{"compound": "KNdP4O12", "space_group": "#4", "method": "HSE06", "remark": "4f levels left out", "theoretical min. direct gap [eV]": 7.42}
{"compound": "C12H14CoF2N2O8", "space_group": "#12", "method": "r2SCAN+rVV10", "shear modulus of elasticity [GPa]": 7.9, "Young modulus [GPa]": 21.3, "Poisson's ratio ν": 0.35, "calculated density [g/cm³]": 1.92, "bulk modulus B [GPa]": 21.1, "universal anisotropic index": 8.3}
{"compound": "BiGa2SbO8", "space_group": "#65", "method": "r2SCAN", "nearest-neighbour bond length d(Sb–O) [angstrom]": 1.97, "nearest-neighbour bond length d(Ga–O) [angstrom]": 1.98, "nearest-neighbour bond length d(Bi–O) [angstrom]": 2.05}
{"compound": "SrCo2SbN", "space_group": "#63", "method": "r2SCAN", "electric field gradient (EFG) V_zz at strontium nuclei [×10²¹ V/m²]": -5.06, "quadrupole asymmetry parameter for strontium": 0.18, "Sr quadrupolar coupling constant C_Q (absolute value) [MHz]": 37.3, "highest nuclear quadrupole resonance frequency of strontium [MHz]": 6.21, "electric field gradient (EFG) V_zz at cobalt nuclei [×10²¹ V/m²]": 7.46, "quadrupole asymmetry parameter for cobalt": 0.31}
{"compound": "Y6CP2", "space_group": "#14", "method": "r2SCAN", "nearest-neighbour bond length d(Y–C) [angstrom]": 2.44, "nearest-neighbour bond length d(Y–P) [angstrom]": 2.83}
{"compound": "lanthanum zinc tin selenide (La2ZnSnSe5)", "space_group": "#36", "method": "HSE06", "theoretical bandgap [eV]": 0.9}
{"compound": "Co3Ni2", "space_group": "R-3m", "method": "r2SCAN", "resistivity–mean free path product along the worst axis [×10⁻¹⁶ Ω m²]": 10.7, "degree of transport spin polarisation [%]": 48}
{"compound": "lanthanum platinum germanide (La2Pt6Ge)", "space_group": "#12", "method": "r2SCAN", "4s-projected electron count per Ge site in the occupied bands": 1.3, "mean energy of the filled germanium 4s states measured from the Fermi level [eV]": -9.88, "4p-projected electron count per Ge site in the occupied bands": 2.7, "mean energy of the filled germanium 4p states measured from the Fermi level [eV]": -4.45}